Formula & Space group & Method & Mass density [g/cm^3] & Decomposition energy (negative if stable) [meV/atom] \\
\hline
GeVF5 & C2/c, #15 & r²SCAN+U & 3.68 & 35 \\